{"compound": "Cu(Me-amd) adsorbed on Al-terminated θ-CuAl2(001) precovered with 2.2 Me-amd per nm²", "system": "1.83 nm² cell, Me-amd: N,N'-dimethylacetamidinate", "method": "rev-vdW-DF2", "remark": "the surface itself rearranges; it may split as it lands; the layer has a lower arrangement that the search missed", "d(Cu_ads–Al_surf), shortest [Å]": 2.40, "minimum Cu(ads)-Cu(surf) bond distance [Å]": 2.46, "d(N_ads–Al_surf), shortest [Å]": 2.01, "maximum C–N bond distance in the adsorbate [Å]": 1.48, "C-C bond length of the adsorbed species [Å]": 1.51, "Cu-N bond length of the adsorbed species [Å]": 2.09}